{"formula": "the reaction chd* → cyclo[CH2CHCHCHCHCH]* + H* on Mo(110) precovered with 3.6 N(CH3)2 per nm²", "case": "1.12 nm² cell, chd: 1,3-cyclohexadiene", "xc": "optB88-vdW//rev-vdW-DF2", "remark": "the same calculation in rev-vdW-DF2 missed its lab check on clean surfaces' barriers; the layer rearranges into a higher form than its reference, and a lower one may exist; any barrier to entering the layer is left out", "energy of the transition state relative to the gas-phase reactant [eV]": -0.78}
{"formula": "the reaction AlH3(N(CH3)3)* → AlH2(N(CH3)3)* + H* on Ru(0001) precovered with 9.8 O per nm²", "case": "1.02 nm² cell", "xc": "optB88-vdW//rev-vdW-DF2", "remark": "the same calculation in rev-vdW-DF2 missed its lab check on clean surfaces' barriers; the layer rearranges into a higher form than its reference, and a lower one may exist; any barrier to entering the layer is left out", "energy of the transition state relative to the gas-phase reactant [eV]": -2.99}
{"formula": "the reaction IrF6* → IrF5* + F* on Ir(211) precovered with 7.3 O per nm²", "case": "1.09 nm² cell", "xc": "r2SCAN+rVV10//rev-vdW-DF2", "remark": "the same calculation in rev-vdW-DF2 missed its lab check on clean surfaces' barriers; the layer rearranges into a higher form than its reference, and a lower one may exist; any barrier to entering the layer is left out", "energy of the transition state relative to the gas-phase reactant [eV]": -1.37}
{"formula": "reaction Rh(C2H4)2(acac)* → Rh(CH3C(O)CHC(CH2)O)(C2H4)2* + H* on Rh(111) precovered with 6.4 CH3 per nm²", "case": "1.57 nm² cell, acac: acetylacetonate", "xc": "r2SCAN+rVV10//rev-vdW-DF2", "remark": "the same calculation in rev-vdW-DF2 missed its lab check on clean surfaces' barriers; the barrier may be too high, as the path starts above the reactants' lowest state; any barrier to entering the layer is left out; the slab's lower magnetic state isn't used", "energy of the transition state relative to the gas-phase reactant [eV]": -0.32}
{"formula": "reaction Ru(acac)2(CO)2* → Ru(acac)(CO)2* + acac* on Al-terminated RuAl(100) precovered with 2.5 CH3 per nm²", "case": "1.61 nm² cell, acac: acetylacetonate", "xc": "rev-vdW-DF2", "remark": "this method missed its lab check on clean surfaces' barriers; any barrier to entering the layer is left out", "energy of the transition state relative to the gas-phase reactant [eV]": -3.51}